Simulation summary

HSE06 predicts that the (100) surface of BiBrMnS2 (C2/m, No. 12) (d_slab = 12.5 Å) (remark: not the ground state) has a net magnetic moment of 1.00 μB/atom.
PBEsol gives the (001) surface of CoGeZr (P4/nmm, No. 129) (d_slab = 6.4 Å) a net magnetic moment of 0.29 μB/atom.
AM05 predicts that TiMnFeAl (F-43m) has a net magnetic moment of 0.51 μB/atom.
r2SCAN gives the (001) surface of Co8W (I4/mmm, No. 139) (d_slab = 3.5 Å) a net magnetic moment of 1.42 μB/atom.
r2SCAN predicts that the (100) surface of CrI3Rb (C2/m, No. 12) (d_slab = 6.8 Å) has a net magnetic moment of 0.80 μB/atom.
PBEsol gives the (11-20) surface of CoPdNi2 (R3m) (6.4 Å film) a net magnetic moment of 0.89 μB/atom.
PBEsol gives the (10-10) surface of FeGa3Nb2 (P6_3/mmc, No. 194) (d_slab = 8.7 Å) (remark: doubtful) a net magnetic moment of 0.00 μB/atom.
HSE06 predicts that a film, in (110) orientation, of Fe4Ir (t_film ≈ 9 Å, surface ∥ parent {310}_cubic) has a net magnetic moment of 2.63 μB/atom.